Simulation summary

HISS gives Bi on Si's site next to Se on Si's site in diamond cubic Si [Fd-3m] (net spin 0 μB at charge +1 and 1 μB at charge 0) (remark: it has rearranged away from the named sites; such values missed their lab check) a relaxation energy in charge state +1, from the equilibrium geometry of charge state 0 of 0.05 eV, a Huang–Rhys S of the final charge state +1 after a vertical transition at the geometry of charge state 0 of 2.0, an energy of the effective phonon mode at charge +1, 1D configuration coordinate for the +1/0 transition of 24 meV, a relaxation energy in charge state 0, from the equilibrium geometry of charge state +1 of 0.04 eV, a Huang–Rhys S of the final charge state 0 after a vertical transition at the geometry of charge state +1 of 1.8 and an energy of the effective phonon mode at charge 0, 1D configuration coordinate for the +1/0 transition of 23 meV.
r²SCAN gives a Bi_Y center in bixbyite yttria (Y site type: 6 × O at mean 2.28 Å, spin polarization 0 μB at q = -2 and 1 μB at q = -3, metastable minimum used for q = -3) (remark: one charge is never the lowest (negative U); one charge would lose its carrier to a band; such values missed their lab check) a relaxation energy in charge state -2, from the equilibrium geometry of charge state -3 of 1.45 eV, a Huang–Rhys S of the final charge state -2 after a vertical transition at the geometry of charge state -3 of 59, an energy of the effective phonon mode at charge -2, 1D configuration coordinate for the -2/-3 transition of 21 meV and an energy of the effective phonon mode at charge -3, 1D configuration coordinate for the -2/-3 transition of 18 meV.
DD-r²SCAN predicts that a Mn_B center in boron nitride (BN) [No. 216] (net spin moment: 1 μB for charge +1, 2 μB for charge 0, metastable defect configuration for charge 0) (remark: a lower electronic state was found; such values missed their lab check) has a relaxation energy in charge state +1, from the equilibrium geometry of charge state 0 of 0.73 eV, a Huang–Rhys S of the final charge state +1 after a vertical transition at the geometry of charge state 0 of 11, an energy of the effective phonon mode at charge +1, 1D configuration coordinate for the +1/0 transition of 55 meV, a relaxation energy in charge state 0, from the equilibrium geometry of charge state +1 of 0.69 eV, a Huang–Rhys S of the final charge state 0 after a vertical transition at the geometry of charge state +1 of 11 and an energy of the effective phonon mode at charge 0, 1D configuration coordinate for the +1/0 transition of 54 meV.
HISS predicts that the V_N–B_Si center in β-silicon nitride (3-fold Si-coordinated N site, mean distance 1.73 Å, total magnetic moment 0 μB for q = +2 and 1 μB for q = +1) (remark: one charge is never the lowest (negative U); such values missed their lab check) has a relaxation energy in charge state +2, from the equilibrium geometry of charge state +1 of 2.08 eV, a Huang–Rhys S of the final charge state +2 after a vertical transition at the geometry of charge state +1 of 64, an energy of the effective phonon mode at charge +2, 1D configuration coordinate for the +2/+1 transition of 30 meV, a relaxation energy in charge state +1, from the equilibrium geometry of charge state +2 of 2.25 eV, a Huang–Rhys S of the final charge state +1 after a vertical transition at the geometry of charge state +2 of 55 and an energy of the effective phonon mode at charge +1, 1D configuration coordinate for the +2/+1 transition of 38 meV.
HISS gives Pb on Zn's site in wurtzite ZnO [P63mc] (net spin 0 μB at charge +2 and 1 μB at charge +1) (remark: such values missed their lab check) a relaxation energy in charge state +2, from the equilibrium geometry of charge state +1 of 1.06 eV, a Huang–Rhys S of the final charge state +2 after a vertical transition at the geometry of charge state +1 of 19, an energy of the effective phonon mode at charge +2, 1D configuration coordinate for the +2/+1 transition of 54 meV, a relaxation energy in charge state +1, from the equilibrium geometry of charge state +2 of 0.99 eV, a Huang–Rhys S of the final charge state +1 after a vertical transition at the geometry of charge state +2 of 20 and an energy of the effective phonon mode at charge +1, 1D configuration coordinate for the +2/+1 transition of 47 meV.
HISS predicts that a Ca_La center in rhombohedral LAO (M_tot = 1 μ_B at q = 0, M_tot = 0 μ_B at q = -1) (remark: from an extrapolated curve; such values missed their lab check) has a relaxation energy in charge state 0, from the equilibrium geometry of charge state -1 of 1.01 eV and a Huang–Rhys S of the final charge state 0 after a vertical transition at the geometry of charge state -1 of 27.
DD-r²SCAN gives the Sc_Ga–P_N center in α-gallium(III) nitride (M_tot = 1 μ_B at q = +1, M_tot = 0 μ_B at q = 0) (remark: the pair isn't bound at some charges; from an extrapolated curve; such values missed their lab check) a relaxation energy in charge state +1, from the equilibrium geometry of charge state 0 of 0.47 eV and a Huang–Rhys S of the final charge state +1 after a vertical transition at the geometry of charge state 0 of 11.
r²SCAN gives the V_O–Ca_Hf center in monoclinic hafnia (3-fold Hf-coordinated O site, mean distance 2.08 Å, total magnetic moment 1 μB for q = +1 and 0 μB for q = 0) (remark: one charge is never the lowest (negative U); one charge would lose its carrier to a band; from an extrapolated curve; such values missed their lab check) a relaxation energy in charge state +1, from the equilibrium geometry of charge state 0 of 0.69 eV and a Huang–Rhys S of the final charge state +1 after a vertical transition at the geometry of charge state 0 of 26.
HISS predicts that the H_i–Si_C center in 4H-silicon carbide (quasi-cubic (k) C site, total magnetic moment 1 μB for q = 0 and 0 μB for q = -1, metastable configuration for q = 0) (remark: one charge is never the lowest (negative U); such values missed their lab check) has a relaxation energy in charge state 0, from the equilibrium geometry of charge state -1 of 0.37 eV, a Huang–Rhys S of the final charge state 0 after a vertical transition at the geometry of charge state -1 of 5.6, an energy of the effective phonon mode at charge 0, 1D configuration coordinate for the 0/-1 transition of 57 meV, a relaxation energy in charge state -1, from the equilibrium geometry of charge state 0 of 0.41 eV, a Huang–Rhys S of the final charge state -1 after a vertical transition at the geometry of charge state 0 of 5.9 and an energy of the effective phonon mode at charge -1, 1D configuration coordinate for the 0/-1 transition of 63 meV.
HISS predicts that the Sn_Si–S_O center in low quartz (silicon dioxide) (net spin moment: 0 μB for charge +2, 1 μB for charge +1, metastable defect configuration for charge +1) (remark: it has rearranged away from the named sites; one charge is never the lowest (negative U); such values missed their lab check) has a relaxation energy in charge state +2, from the equilibrium geometry of charge state +1 of 1.93 eV and a relaxation energy in charge state +1, from the equilibrium geometry of charge state +2 of 2.21 eV.
r²SCAN gives Sb on Ga's site in beta-Ga2O3 [C2/m] (on the Ga site with 6 O neighbours at a mean 2.00 Å, net spin 1 μB at charge +1 and 0 μB at charge 0) (remark: one charge is never the lowest (negative U); from an extrapolated curve; such values missed their lab check) a relaxation energy in charge state 0, from the equilibrium geometry of charge state +1 of 0.87 eV and a Huang–Rhys S of the final charge state 0 after a vertical transition at the geometry of charge state +1 of 18.
HISS predicts that a W_Ge center in tetragonal germania (M_tot = 1 μ_B at q = +1, M_tot = 2 μ_B at q = 0) (remark: such values missed their lab check) has a relaxation energy in charge state +1, from the equilibrium geometry of charge state 0 of 0.94 eV, a Huang–Rhys S of the final charge state +1 after a vertical transition at the geometry of charge state 0 of 11, an energy of the effective phonon mode at charge +1, 1D configuration coordinate for the +1/0 transition of 82 meV, a relaxation energy in charge state 0, from the equilibrium geometry of charge state +1 of 0.93 eV, a Huang–Rhys S of the final charge state 0 after a vertical transition at the geometry of charge state +1 of 11 and an energy of the effective phonon mode at charge 0, 1D configuration coordinate for the +1/0 transition of 81 meV.
r²SCAN gives Os on Ti's site in tetragonal SrTiO3 [I4/mcm] (net spin 1 μB at charge -1 and 0 μB at charge -2) (remark: depends on the cell's size; may include a distortion of the host itself; such values missed their lab check) a relaxation energy in charge state -1, from the equilibrium geometry of charge state -2 of 0.44 eV, a Huang–Rhys S of the final charge state -1 after a vertical transition at the geometry of charge state -2 of 6.6, an energy of the effective phonon mode at charge -1, 1D configuration coordinate for the -1/-2 transition of 41 meV, a relaxation energy in charge state -2, from the equilibrium geometry of charge state -1 of 0.46 eV, a Huang–Rhys S of the final charge state -2 after a vertical transition at the geometry of charge state -1 of 6.9 and an energy of the effective phonon mode at charge -2, 1D configuration coordinate for the -1/-2 transition of 42 meV.
r²SCAN gives Ta on Al's site in alpha-Al2O3 [R-3c] (net spin 1 μB at charge -3 and 0 μB at charge -4, in a metastable form at charge -4) (remark: one charge is never the lowest (negative U); one charge would lose its carrier to a band; such values missed their lab check) a relaxation energy in charge state -3, from the equilibrium geometry of charge state -4 of 1.24 eV, a Huang–Rhys S of the final charge state -3 after a vertical transition at the geometry of charge state -4 of 25, an energy of the effective phonon mode at charge -3, 1D configuration coordinate for the -3/-4 transition of 39 meV, a relaxation energy in charge state -4, from the equilibrium geometry of charge state -3 of 1.14 eV, a Huang–Rhys S of the final charge state -4 after a vertical transition at the geometry of charge state -3 of 23 and an energy of the effective phonon mode at charge -4, 1D configuration coordinate for the -3/-4 transition of 37 meV.
r²SCAN+rVV10 with HSE06 band edges predicts that a Ba_Al center in ordered AlSb0.5As0.5 [No. 115] (ordered alloy) (remark: unreliable, as a larger cell changes the relaxation energy greatly; this method missed its lab check on levels) has a reorganisation energy λ for hole capture by a centre of charge -1 of 0.18 eV and an average phonon energy ⟨ħω⟩ for hole trapping at a defect of charge -1 of 18 meV.
DD-r²SCAN gives a Fe_La center in A-lanthana (M_tot = 5 μ_B at q = 0, M_tot = 4 μ_B at q = -1) (remark: such values missed their lab check) a relaxation energy in charge state 0, from the equilibrium geometry of charge state -1 of 1.88 eV and a relaxation energy in charge state -1, from the equilibrium geometry of charge state 0 of 1.35 eV.